First-principles data

crystal  system  method  remark  result
methylated amorphous SiO2 with 2.8 Si-CH3/nm² and 1.4 OH/nm² (model of SiOCH)  reaction Ru(C6H6)(chd) → Ru(C6H6)* + chd (with further changes of bonds; Ru(C6H6)(chd) = (benzene)(1,3-cyclohexadiene)ruthenium), 1.45 nm² cell  r2SCAN+rVV10  one patch of a glass that a learned potential made; other bonds change too; the slab may have a lower form  Bader charge of the reacting O atom at the transition state -1.42 e; Bader charge of the reacting Ru atom at the transition state 0.70 e
amorphous Al2O3 surface with an OH density of 7.2 nm⁻²  reaction O-H* + MoO2Cl2 → O-MoO2Cl* + HCl at a full inhibitor layer of butyl(dimethylamino)dimethylsilane (bound by SiMe2(nBu)(NMe2) + H* → SiC6H15* + C2H7N; 2.7 per nm²), less one molecule per cell,, 1.11 nm² cell  r2SCAN+rVV10  one patch of a glass that a learned potential made; the reference layer relaxed to a lower form; the slab has a lower form  Bader charge of the reacting O atom at the transition state -1.33 e; Bader charge of the reacting H atom at the transition state 0.50 e; Bader charge of the reacting Mo atom at the transition state 2.59 e; Bader charge of the reacting Cl atom at the transition state -0.56 e
amorphous HfO2 surface with an OH density of 6.7 nm⁻²  reaction O-H* + SiMe3(NMe2) → O-SiMe3* + HNMe2 (first ligand exchange), 1.19 nm² cell  r2SCAN+rVV10  one patch of a glass that a learned potential made; the saddle covers only part of the step  Bader charge of the reacting O atom at the transition state -1.39 e; Bader charge of the reacting H atom at the transition state 0.46 e; Bader charge of the reacting Si atom at the transition state 2.95 e; Bader charge of the reacting N atom at the transition state -1.29 e
model native oxide of Cu: Cu2O(100), bridging OH coverage 5.6 per nm²  reaction O-H* + Ru(tmm)(CO)3 → O-Ru(CO)3(tmm·H)* (Ru(tmm)(CO)3 = tricarbonyl(trimethylenemethane)ruthenium) at a full inhibitor layer of (dimethylamino)trimethylsilane (bound by SiMe3(NMe2) + H* → SiC3H9* + C2H7N; 2.8 per nm²), less one molecule per cell,, 1.43 nm² cell  r2SCAN+rVV10  -  Bader charge of the reacting O atom at the transition state -1.13 e; Bader charge of the reacting H atom at the transition state 0.45 e; Bader charge of the reacting Ru atom at the transition state 1.02 e; Bader charge of the reacting C atom at the transition state -0.20 e